r2SCAN-L gives the (100) face of GaNiTa (space group I4mm, No. 107) (11.4 Å film) a mean density of states in a window of roughly ±0.2 eV centred on E_F of 0.747 states/eV per atom.
r2SCAN+rVV10 predicts that Cd4FeOSe4 (space group I-4) has a mean density of states in a window of roughly ±0.2 eV centred on E_F of 0.151 states/eV per atom, a spin polarisation of the electronic states near the Fermi level of -96.60 % and a highest spin magnetic moment among all atomic sites of 3.439 Bohr magnetons.
HSE06 gives the (001) face of Ag₆Au₅Cu (space group Immm, No. 71) (18.1 Å film) a mean density of states in a window of roughly ±0.2 eV centred on E_F of 0.221 states/eV per atom.
r2SCAN+rVV10 predicts that the (10-10) face of Ge₂Mn₆P (space group P-62m, No. 189) (16.4 Å film) has a mean density of states in a window of roughly ±0.2 eV centred on E_F of 0.334 states/eV per atom, a spin polarisation of the electronic states near the Fermi level of -22.03 % and a highest spin magnetic moment among all atomic sites of 3.749 Bohr magnetons.
r²SCAN predicts that the (101) face of Ag₄ScY (space group P4/mmm, No. 123) (10.0 Å film) has a mean density of states in a window of roughly ±0.2 eV centred on E_F of 0.522 states/eV per atom.
HISS predicts that a (11-20) film of MgYAu4Zn2 (about 9 Å thick) has a mean density of states in a window of roughly ±0.2 eV centred on E_F of 0.398 states/eV per atom.
HSEsol gives the (110) face of TiV₅ (space group C2/m, No. 12) (3.6 Å film) a mean density of states in a window of roughly ±0.2 eV centred on E_F of 0.953 states/eV per atom.
HSE06 predicts that the (110) face of Au₂CaMg (space group P4/mmm, No. 123) (4.8 Å film) (remark: doubtful) has a mean density of states in a window of roughly ±0.2 eV centred on E_F of 0.620 states/eV per atom.
HISS predicts that CMoN₂Nb₃ (space group Immm, No. 71) has a mean density of states in a window of roughly ±0.2 eV centred on E_F of 0.289 states/eV per atom.
r2SCAN+SOC predicts that the (100) face of CuSn₂ (space group Pnma, No. 62) (5.3 Å film) (remark: doubtful) has a mean density of states in a window of roughly ±0.2 eV centred on E_F of 0.522 states/eV per atom.
HSE06 gives the (10-10) face of AlAs₂Hf₆ (space group P-62m, No. 189) (12.5 Å film) a mean density of states in a window of roughly ±0.2 eV centred on E_F of 0.565 states/eV per atom.
r²SCAN predicts that a (001) film of N₃Sc₂Zr₂ (about 11 Å thick (on the ordered crystal's own axes), with Sn for the outermost Zr) has a mean density of states in a window of roughly ±0.2 eV centred on E_F of 0.355 states/eV per atom.